Computed values

With DFT-r2SCAN, we obtain for As2 Cs1 Ru4 Ti2 [I4/mmm, #139] a bulk modulus of 64 GPa.
Calculations on Y2ScIrS6 [P21/c] with DFT-r2SCAN yield a bulk modulus of 96 GPa.
With DFT-r2SCAN, we obtain for In1 Zr1 [P4/mmm, #123] a bulk modulus of 101 GPa.
With r²SCAN+rVV10, we obtain for Ge5 P6 Sn2 Zn3 [I-43m, #217] a bulk modulus of 77 GPa.
With DFT-r2SCAN, we obtain for Al1 P3 Zn1 [Pnn2, #34] a bulk modulus of 75 GPa.
With DFT-r2SCAN, we obtain for Cr1 O14 S2 Sb2 [R-3, #148] a bulk modulus of 30 GPa.
With r²SCAN+rVV10, we obtain for Ta13W6Pb [P4/mmm] a bulk modulus of 227 GPa.
Calculations on Cd1 In32 S31 Sn8 [P1, #1] with DFT-r2SCAN yield a bulk modulus of 30 GPa.
With DFT-r2SCAN, we obtain for Ag3 As1 Se4 [Pmn21, #31] a bulk modulus of 35 GPa.
With r²SCAN+rVV10, we obtain for Gd1 Hg10 Li1 S8 Se4 [P1, #1] a bulk modulus of 37 GPa.
With r²SCAN+rVV10, we obtain for CuGa3Te5 [P213] a bulk modulus of 33 GPa.
With DFT-r2SCAN, we obtain for Al2 S6 Zn3 [C2, #5] a bulk modulus of 60 GPa.